When Al$_{2}$InN$_{4}$Sc in Pm is calculated with PBE, the electron effective mass is 0.29 electron masses. We ran PBEsol on Al$_{2}$N$_{4}$ScY in Pm and found that its electron effective mass is 0.28 electron masses. We ran r²SCAN+SOC on HfO$_{8}$Zr$_{3}$ in P4/mmm (at 6 GPa) and found that its electron effective mass is 0.88 electron masses. We ran PBE+D3(BJ) on a sheet of Ga4N3Cl3 (-1% uniaxial strain along a shortest lattice vector) and found that its electron effective mass is 0.38 electron masses. When HfO$_{6}$Pb$_{2}$Ti in I4mm (+2% biaxial strain in the (100) plane, other dimensions held) is calculated with PBEsol (remark: doubtful), the electron effective mass is 0.55 electron masses. When As$_{2}$GeOSi in Cc is calculated with LDA, the electron effective mass is 0.34 electron masses. When ZnV2O6 in C2 (+2.4% biaxial strain in the (001) plane, other dimensions held) is calculated with PBE (remark: doubtful: this method may have relaxed the cell to another structure than the given one), the electron effective mass is 5.17 electron masses. When AuReO4 in I41/a is calculated with PBEsol, the electron effective mass is 0.53 electron masses. We ran r²SCAN on HfIn$_{2}$MgO$_{6}$ in P$\bar{3}$m1 (+2.25% uniaxial strain along [11-20], other dimensions held) and found that its electron effective mass is 0.33 electron masses. When aluminum nitride in Fm$\bar{3}$m (at 1.5 GPa) is calculated with PW91, the electron effective mass is 0.39 electron masses. We ran PBEsol on Ba2CaWO6 in Fm-3m (-0.8% biaxial strain in the (001) plane) (remark: doubtful) and found that its electron effective mass is 0.79 electron masses. When Li$_{2}$NbO$_{6}$Ta in R3 (+0.75% biaxial strain in the (0001) plane) is calculated with PBE (remark: doubtful), the electron effective mass is 2.92 electron masses. When Zn2SiGeP4 in Pc is calculated with r²SCAN, the electron effective mass is 0.45 electron masses. We ran PBE on O$_{10}$Ta$_{3}$V in Pm (remark: doubtful) and found that its electron effective mass is 2.87 electron masses. We ran PBE on Al$_{3}$As$_{5}$Ga$_{3}$Sb in Cm (+2% biaxial strain in the (001) plane, other dimensions held) (remark: doubtful: the gap is so narrow that the bands may be inverted) and found that its electron effective mass is 0.03 electron masses. We ran PBEsol on NbO$_{5}$Ta in P2/m (remark: doubtful) and found that its electron effective mass is 0.42 electron masses.